Simulation summary

r2SCAN gives rhombohedral Hf4MoC3N2 [R-3m] a magnitude of e²qQ/h at the N site of 0.248 MHz and a position of the highest-frequency peak in the nitrogen NQR spectrum of 0.186 MHz.

r2SCAN+U predicts that tetragonal Ba2ScMoO6 [P42/mnm] has a magnitude of e²qQ/h at the Sc site of 16.9 MHz, a position of the highest-frequency peak in the scandium NQR spectrum of 3.56 MHz, a principal component of the electric field gradient at the molybdenum site of 6.59 ×10²¹ V/m², a η_Q(Mo) of 0.03, a magnitude of e²qQ/h at the Mo site of 3.51 MHz and a position of the highest-frequency peak in the molybdenum NQR spectrum of 1.05 MHz.